{"formula": "NiPtO3", "sg": "P-1", "xc": "r²SCAN+U", "remark": "the magnetic order is undecided", "largest atomic magnetic moment [Bohr magnetons]": 1.66, "saturation magnetization [T]": 0.46, "energy of the lowest non-ferromagnetic order relative to the ferromagnetic state [meV per magnetic atom]": 0.0}
{"formula": "Hf5TiC6", "sg": "C2/m", "xc": "DFT (r2SCAN)", "crystal density [g/cm³]": 11.55, "energy above the lowest-energy combination of other phases [meV atom⁻¹]": 29, "cohesive energy [eV/atom]": 7.89, "N(E_F) [per eV per atom]": 0.12}
{"formula": "Sc3TiO6", "sg": "Ia-3", "xc": "r²SCAN+U", "bulk modulus [GPa]": 186}
{"formula": "ordered WTe0.5Se1.5", "sg": "Cmce", "xc": "r²SCAN+rVV10", "net magnetic moment μ [Bohr magnetons per atom]": 0.0}
{"formula": "Sr3Zr4Zn10", "sg": "P-6m2", "xc": "r²SCAN+rVV10", "remark": "the magnetic order is undecided", "net magnetic moment μ [Bohr magnetons per atom]": 0.0}
{"formula": "Er3Zr3RuPd2", "sg": "P-62m", "xc": "DFT (r2SCAN)", "crystal density [g/cm³]": 9.09, "N(E_F) [per eV per atom]": 1.15}
{"formula": "CuTaSe2", "sg": "P63mc", "xc": "DFT (r2SCAN)", "net magnetic moment μ [Bohr magnetons per atom]": 0.0}
{"formula": "Th2O3Te", "sg": "P4/nmm", "xc": "r²SCAN+rVV10", "bulk modulus [GPa]": 67}
{"formula": "NaCa4B3N6", "sg": "R-3m", "xc": "DFT (r2SCAN)", "calculated bandgap energy [eV]": 2.7}
{"formula": "ordered WTe1.5Se0.5", "sg": "Cmce", "case": "(001) surface", "xc": "r²SCAN+rVV10", "specific surface energy [J m⁻²]": 0.2}
{"formula": "Ga3Al2O6(AsO4)", "sg": "R-3", "xc": "r²SCAN+rVV10", "m_e* [m0]": 0.36}
{"formula": "Th3Pd3Sb4", "sg": "I-43d", "case": "(100) surface", "xc": "DFT (r2SCAN)", "remark": "may be polar", "specific surface energy [J m⁻²]": 1.3}